Task: estimate the transition-state theory on r2SCAN+rVV10 result for the reaction CoCp(CO)2 → Co(CO)2* + C5H5* (CoCp(CO)2 = dicarbonyl(cyclopentadienyl)cobalt) on bare Cu(111) surface (cell footprint 0.88 nm², gas pressure set to 10 Pa) (remark: this method missed its lab check on sticking probabilities; a lower path may exist; a structure isn't fully relaxed; its electronic state is in doubt; the path was followed in a higher electronic state; the product can fall back, so it assumes a further step that takes 1 s; the saddle may be that of another motion; with estimated vibrations).
Answer: log10 of the net rate per site in s⁻¹, ignoring competing reactions (150 °C) -1.4, log10 of the net rate per site in s⁻¹, ignoring competing reactions (250 °C) -2.2, log10 of the net rate per site in s⁻¹, ignoring competing reactions (350 °C) -3.9 and log10 of the net rate per site in s⁻¹, ignoring competing reactions (450 °C) -5.2

Task: estimate the transition-state theory on r2SCAN+rVV10 result for the reaction N-H* + MoCl5 → N-MoCl4* + HCl at a full inhibitor layer of butanethiol (bound by BuSH + NH2* → C4H9S* + NH3; 3.4 per nm²), less one molecule per cell, on NH<sub>2</sub>- and H-passivated Si(100)-(2×1) with one of each on every dimer and the NH<sub>2</sub> groups lined up on a single side of the row (cell footprint 1.18 nm², gas pressure set to 10 Pa) (remark: not checked against measurements; from a constrained structure, not a true saddle; the products lie above the transition state; with estimated vibrations).
Answer: log10 of the net rate per site in s⁻¹, ignoring competing reactions (250 °C) 0.7, log10 of the net rate per site in s⁻¹, ignoring competing reactions (400 °C) 0.1 and log10 of the net rate per site in s⁻¹, ignoring competing reactions (550 °C) -0.3

Task: estimate the transition-state theory on r2SCAN+rVV10 result for the reaction O-H* + Hf(NMe2)4 → O-Hf(NMe2)3* + HNMe2 (Hf(NMe2)4 = tetrakis(dimethylamido)hafnium) at a full inhibitor layer of p-toluidine (bound by toluidine + OH* → C7H8N* + H2O; 4.2 per nm²) on amorphous HfO2 with 6.7 OH per nm² (1.19 nm² cell, gas at 10 Pa) (remark: not checked against measurements; from a constrained structure, not a true saddle; one patch of a glass that a learned potential made; the final products' energy is unknown; with estimated vibrations).
Answer: log10 of the net rate per site in s⁻¹, ignoring competing reactions (150 °C) -67.7, log10 of the net rate per site in s⁻¹, ignoring competing reactions (250 °C) -55.8 and log10 of the net rate per site in s⁻¹, ignoring competing reactions (350 °C) -47.7

Task: estimate the transition-state theory on r2SCAN+rVV10 result for the reaction [C2H3O2]* + Ru(C6H6)(chd) → [C2H3O2]Ru(C6H6)* + chd (Ru(C6H6)(chd) = (benzene)(1,3-cyclohexadiene)ruthenium) at a full inhibitor layer of acetic acid (bound by AcOH → C2H3O2* + ½ H2; 7.6 per nm²) on bare Ru(0001) surface (cell footprint 1.57 nm², gas pressure set to 10 Pa) (remark: not checked against measurements; from a constrained structure, not a true saddle; the true top may be higher; with estimated vibrations).
Answer: log10 of the net rate per site in s⁻¹, ignoring competing reactions (150 °C) -31.8 and log10 of the net rate per site in s⁻¹, ignoring competing reactions (250 °C) -25.9